DFT results

We ran LAK on r2SCAN geometries on an O vacancy holding one H (charge 0; as H on metal; the missing O was bonded to 3 In and 1 Ga; nearest metals Ga at 1.9 Å, In at 2.3 Å, In at 2.5 Å, In at 2.8 Å and In at 2.9 Å) in amorphous InGaZnO4 of low density (5.53 g/cm³) (remark: not checked against measurements; a learned potential made the glass; this form is never the stable one in HSE06) and found that its rms EPR linewidth ΔB_rms (whole pattern, In, Ga and H hyperfine structure) is 586.9 mT, its standard deviation of the full EPR spectrum due to In, Ga and H hyperfine splittings excluding the largest-contributing nucleus is 4.4 mT and its unpaired-spin participation ratio relative to the cell size (about 170 atoms) is 0.027.
When a Be atom occupying an Al lattice site (Be_Al) in α-Al2O3 (space group R-3c, No. 167) (-1 charge state, Be relaxed off-center, excluding scattering by free carriers, orientationally averaged) is calculated with r2SCAN + T-matrix and Boltzmann transport (remark: this method missed its lab check on dopants that give free carriers; the defect's scattering is probably a little low), the lattice contribution to the thermal conductivity at 300 K with 1 × 10¹⁷ defects per cm³ is 39.5 W/mK, the lattice thermal conductivity at 300 K for a defect concentration of 1 × 10¹⁸ cm⁻³ is 39.4 W/mK, the kL (300 K, defect conc. 1e19 cm⁻³) is 38.8 W/mK, the kph (300 K, defect conc. 1e20 cm⁻³) is 34.6 W/mK and the κL at 300 K with 1 × 10²¹ defects/cm³ is 22.9 W/mK.
We ran harmonic transition-state theory on rev-vdW-DF2 on the reaction Ti(N(CH3)2)2(NH2)Cl* → Ti(N(CH3)2)2(NH)Cl* + H* on N/Ti-terminated TiN(100) (remark: this method missed its lab check on barriers) and found that its base-10 logarithm of the forward reaction rate constant in s⁻¹ at 200 °C is 2.1, its base-10 logarithm of the forward reaction rate constant in s⁻¹ at 300 °C is 4.0, its base-10 logarithm of the forward reaction rate constant in s⁻¹ at 400 °C is 5.3 and its log10 of the site-normalized backward rate constant in s⁻¹ at unit coverages, 300 °C is 6.5.
We ran RPBE on rescaled r2SCAN geometries on a free-standing 0.63 nm thick (0001) film of VSi2 (space group P6_222, No. 180) (3-layer slab) and found that its maximum magnetic moment per atomic site is 1.22 μ_B, its minimum local magnetic moment (negative if antiparallel to the largest) is -0.02 μ_B and its summed site magnetic moments Σm_i per 9-atom cell is 2.63 μ_B.